First-principles data

With HSE06+BSE, we obtain for Na₂ZrSeO₆ in No. 148 ((0001) in-plane biaxial strain of +2%) a binding energy of the lowest direct exciton of 0.511 eV and a refractive index at 589 nm with excitons of 2.055.